Calculated properties

B4 ZnO, substitutional copper impurity at the zinc site next to a substitutional tin impurity at the zinc site, charge +1, atom: Sn with 4 O at 1.95 to 2.04 Å, part of the defect by PBEsol ΔSCF on r2SCAN geometries (remark: such values missed their lab check, which had only other elements; less sure, as charge may have moved towards the hole) => Sn 3d core-level binding energy shift relative to substitutional Sn on the Zn site in charge state +2 -0.70 eV